Simulation summary

Compound & Symmetry & System & Functional & Result \\
\hline
Ti$_8$C$_2$N$_3$ (0 0 1) surface & C2/m, #12 & outermost layer half a plane of N, subsurface 4 Ti & r2SCAN & shift of the outer N atoms toward the vacuum, relative to the slab midplane -0.17 Å \\
Sr6CaSn(BO3)6 & R-3 & (31-42) surface, ending in Sr (out of Sr3B3O5) over O, half a plane of O, half a plane of O, Sr2B3O5 (out of Sr3B3O5) and O & r2SCAN & shift of the outer Sr atoms toward the vacuum, relative to the slab midplane -0.21 Å \\
tellurium(IV) oxide (0 0 1) surface & C2, #5 & outermost layer half a plane of O, subsurface O and Te & r2SCAN & shift of the outer O atoms toward the vacuum, relative to the slab midplane -1.04 Å \\
9R copper (0001) surface & - & outermost layer Cu, subsurface Cu & r2SCAN & shift of the outer Cu atoms toward the vacuum, relative to the slab midplane -0.01 Å \\